{"formula": "intermetallic Sr₂LaNi", "sg": "Cmcm", "xc": "isotropic Eliashberg theory in PBEsol", "superconducting critical temperature Tc from the isotropic Eliashberg equations [K]": 0.2}
{"formula": "LiRh2P", "sg": "Fm-3m", "xc": "isotropic Eliashberg theory in PBEsol", "superconducting critical temperature Tc from the isotropic Eliashberg equations [K]": 0.0}
{"formula": "strontium iridium germanide (SrIrGe₃)", "sg": "I4mm", "xc": "isotropic Eliashberg theory in PBEsol", "superconducting critical temperature Tc from the isotropic Eliashberg equations [K]": 0.2}
{"formula": "LaRePO", "sg": "P4/nmm", "xc": "isotropic Eliashberg theory in PBEsol", "superconducting critical temperature Tc from the isotropic Eliashberg equations [K]": 4.3}
{"formula": "lanthanum rhodium nitride (La₂RhN₃)", "sg": "Immm", "xc": "isotropic Eliashberg theory in PBEsol", "superconducting critical temperature Tc from the isotropic Eliashberg equations [K]": 0.0}
{"formula": "intermetallic Mg₃Pd₂Bi", "sg": "P4/mmm", "xc": "isotropic Eliashberg theory in PBEsol", "superconducting critical temperature Tc from the isotropic Eliashberg equations [K]": 0.4}
{"formula": "ordered LiGe₀.₅Si₀.₅", "sg": "P4/mmm", "xc": "isotropic Eliashberg theory in PBEsol", "superconducting critical temperature Tc from the isotropic Eliashberg equations [K]": 3.8}
{"formula": "hafnium telluride (HfTe)", "sg": "P4/nmm", "xc": "isotropic Eliashberg theory in PBEsol", "superconducting critical temperature Tc from the isotropic Eliashberg equations [K]": 2.0}
{"formula": "intermetallic HfTaTc", "sg": "I4mm", "xc": "isotropic Eliashberg theory in PBEsol", "superconducting critical temperature Tc from the isotropic Eliashberg equations [K]": 0.0}
{"formula": "Ti2TcPd", "sg": "Fm-3m", "xc": "isotropic Eliashberg theory in PBEsol", "superconducting critical temperature Tc from the isotropic Eliashberg equations [K]": 0.3}
{"formula": "LuZrTcZn", "sg": "P4mm", "xc": "isotropic Eliashberg theory in PBEsol", "superconducting critical temperature Tc from the isotropic Eliashberg equations [K]": 0.5}
{"formula": "Ba₂CuSi₂P", "sg": "P3m1", "xc": "isotropic Eliashberg theory in PBEsol", "superconducting critical temperature Tc from the isotropic Eliashberg equations [K]": 0.3}
{"formula": "sodium lutetium rhodium hydride (NaLuRhH₆)", "sg": "F4̄3m", "xc": "isotropic Eliashberg theory in r2SCAN", "superconducting critical temperature Tc from the isotropic Eliashberg equations [K]": 0.6}
{"formula": "terbium scandium sulfide (TbSc₄S₅)", "sg": "I4/m", "xc": "isotropic Eliashberg theory in PBEsol", "superconducting critical temperature Tc from the isotropic Eliashberg equations [K]": 6.5}
{"formula": "strontium gallium germanide (SrGaGe)", "sg": "P3m1", "xc": "isotropic Eliashberg theory in PBEsol", "superconducting critical temperature Tc from the isotropic Eliashberg equations [K]": 7.6}
{"formula": "Ba2SrSi6", "sg": "P-3m1", "xc": "isotropic Eliashberg theory in PBEsol", "superconducting critical temperature Tc from the isotropic Eliashberg equations [K]": 0.1}